DFT results

## ClTe₄W [P-1]
r²SCAN+rVV10 results
field gradient Vzz (W): -5.51 ×10²¹ V/m²
field gradient's asymmetry (W): 0.61
field gradient Vzz (Cl): 9.93 ×10²¹ V/m²
field gradient's asymmetry (Cl): 0.61
quadrupole coupling size (Cl): 19.6 MHz
highest NQR line (Cl): 10.4 MHz